According to PBEsol on rescaled r2SCAN geometries, Nᵢ diffusion in cubic Pt in Fm3̄m (remark: the same calculation in r2SCAN missed its lab check on diffusivities; run without spin, though r2SCAN would give the crystal moments) has a migration barrier for 3D diffusion without ZPE correction of 1.76 eV and an energy barrier to diffusion in 3D with zero-point vibrational energy from r2SCAN of 1.72 eV. According to PBEsol on rescaled r2SCAN geometries, Cl migration by the interstitial mechanism in OsAl in Pm-3m (remark: not checked against measurements; the small cell strains the saddle, raising its energy; the barrier differs much at the rougher settings that chose the path) has a migration barrier for 3D diffusion without ZPE correction of 1.00 eV and an energy barrier to diffusion in 3D with zero-point vibrational energy from r2SCAN of 0.99 eV. At the r2SCAN level, Cᵢ diffusion in cubic Pd in Fm3̄m (remark: this method missed its lab check on diffusivities; run without spin, though r2SCAN would give the crystal moments) shows a migration barrier for 3D diffusion without ZPE correction of 1.24 eV and a ZPE-corrected migration barrier for 3D diffusion of 1.23 eV. At the r2SCAN level, O migration by the interstitial mechanism in Pd2Si in P-62m (remark: not checked against measurements; reaching this path from the most stable site may cost more) shows a migration barrier for 3D diffusion without ZPE correction of 1.72 eV and a ZPE-corrected migration barrier for 3D diffusion of 1.74 eV. According to r2SCAN, Cᵢ diffusion in cubic Rh in Fm3̄m (remark: this method missed its lab check on diffusivities) has a migration barrier for 3D diffusion without ZPE correction of 1.63 eV and a ZPE-corrected migration barrier for 3D diffusion of 1.62 eV. At the PBEsol on rescaled r2SCAN geometries level, Bᵢ diffusion in cubic TiN in Fm3̄m (remark: not checked against measurements) shows a migration barrier for 3D diffusion without ZPE correction of 1.29 eV and an energy barrier to diffusion in 3D with zero-point vibrational energy from r2SCAN of 1.30 eV. At the PBEsol on rescaled r2SCAN geometries level, I migration by the interstitial mechanism in W in Im-3m (remark: not checked against measurements; the small cell strains the interstitial, raising its energy; the small cell strains the saddle, raising its energy) shows a migration barrier for 3D diffusion without ZPE correction of 0.41 eV and an energy barrier to diffusion in 3D with zero-point vibrational energy from r2SCAN of 0.40 eV.